[HSE06 on r2SCAN geometries] P-4m2 phase of Si3Ge with tin substituted for 1.04% of its silicon atoms (3.8×10²⁰ dopants per cm³), ordered alloy, periodic array of neutral dopants, site beside 2 Si and 2 Ge, at the undoped r2SCAN lattice, site symmetry mm2, no spin-orbit coupling (remark: not checked against measurements): calculated band gap of the undoped host = 0.905 eV
[r2SCAN meta-GGA] rutile GeO2:Ta (P42/mnm) with Ta_Ge on 4.17% of Ge sites, 1.5×10²¹ cm⁻³, periodic array of neutral dopants, at the undoped r2SCAN lattice, no spin-orbit coupling (remark: not checked against measurements): calculated band gap of the undoped host = 2.453 eV
[r2SCAN meta-GGA] SiGe (F-43m) with Zn on 3.12% of the Si sites (7.3×10²⁰ cm⁻³), ordered alloy, periodic array of neutral dopants, at the undoped r2SCAN lattice, no spin-orbit coupling (remark: not checked against measurements): calculated band gap of the undoped host = 0.774 eV
[LAK on r2SCAN geometries] P-4m2 phase of Si3Ge with nitrogen substituted for 1.56% of its germanium atoms (1.9×10²⁰ dopants per cm³), ordered alloy, periodic array of neutral dopants, at the undoped r2SCAN lattice, site symmetry m, no spin-orbit coupling (remark: not checked against measurements): calculated band gap of the undoped host = 0.929 eV
[r2SCAN meta-GGA] MgZnO2 (Pmc2₁) with 12.5% Ge substitution for Mg (2.6×10²¹ cm⁻³), ordered alloy, periodic array of neutral dopants, at the undoped r2SCAN lattice, no spin-orbit coupling (remark: not checked against measurements): calculated band gap of the undoped host = 2.657 eV
[LAK on r2SCAN geometries] InSb (F-43m) with Sn on 3.12% of the Sb sites (4.5×10²⁰ cm⁻³), periodic array of neutral dopants, at the undoped r2SCAN+rVV10 lattice, no spin-orbit coupling (remark: not checked against measurements): calculated band gap of the undoped host = 0.346 eV
[TASK on r2SCAN+rVV10 geometries] hexagonal 2H-MoTe2 (P63/mmc) with Mo sites 4.17% occupied by Tc (5.4×10²⁰ dopants/cm³), bulk layered crystal, periodic array of neutral dopants, at the undoped r2SCAN+rVV10 lattice, site symmetry mm2, no spin-orbit coupling (remark: not checked against measurements): calculated band gap of the undoped host = 1.085 eV
[r2SCAN meta-GGA] InAs (F-43m) with Ca replacing 1.56% of the In atoms (2.8×10²⁰ cm⁻³), periodic array of neutral dopants, at the undoped r2SCAN+rVV10 lattice, no spin-orbit coupling (remark: not checked against measurements): calculated band gap of the undoped host = 0.128 eV
[LAK on r2SCAN geometries] Ti-doped InGaZnO4 (R3m, 25% of Zn sites substituted, 3.1×10²¹ cm⁻³), crystal with Ga and Zn in separate layers, periodic array of neutral dopants, at the undoped r2SCAN lattice, site symmetry m, no spin-orbit coupling (remark: not checked against measurements): calculated band gap of the undoped host = 1.981 eV